DFT results

Formula	Case	Method	Remark	E(+1/0) − EV, with EV of In₀.₅Ga₀.₅As [eV]	Distance below the In₀.₅Ga₀.₅As CBM of the Fermi level at which charge states +1 and 0 have equal formation energy [eV]	(+1/0) charge transition level above the VBM of amorphous Al₂O₃ [eV]	EC − Et (+1/0, a-Al₂O₃) [eV]	E(+1/-1) − EV, with EV of In₀.₅Ga₀.₅As [eV]	Distance below the In₀.₅Ga₀.₅As CBM of the Fermi level at which charge states +1 and -1 have equal formation energy [eV]
interstitial H near the interface of Al2O3 on cation-terminated In0.5Ga0.5As(001)	4.3 Å into the In0.5Ga0.5As from interface 1, the upper cation-terminated (001) face of In0.5Ga0.5As against Al2O3, bonded to 1 As at charge +1, bonded to 1 Ga at charge -1	HSE06 hybrid DFT	one site in one model; one charge is only metastable; its depth differs with its charge; this method missed its lab check	1.09	-0.57	3.48	1.96	0.73	-0.21